When adsorbed SiCl4 on a bare β-Ga2O3 (010) surface (coverage 0.73 per nm², intact) is calculated with RPA@PBEsol//r2SCAN+rVV10 (remark: not checked against measurements; the surface is metastable, as it has a lower form; at best metastable, as a reacted form is lower in r2SCAN+rVV10), the ΔE_ads (negative means binding) is -1.72 eV.
We ran HSE06-D3//r2SCAN+rVV10 on atomic Cl adsorbed on hydroxylated anatase TiO2(001), with 4.7 terminal OH per nm² (coverage 0.78 per nm²) (remark: not checked against measurements; the real surface's reconstruction is left out) and found that its ΔE_ads (negative means binding) is -0.56 eV and its E(adsorbate/surface) − E(surface) − ½E(Cl2) is 0.76 eV.